Calculated properties

According to hybrid DFT (HSE06), the (001) surface of orthorhombic BiMg<sub>6</sub>Sn<sub>5</sub> (space group Immm) (14.5-Å-thick slab) (remark: doubtful: the cells may differ in a second way, such as a distortion that only some of them made, so their differences needn't come from the stated change) has a workfunction of 3.77 eV.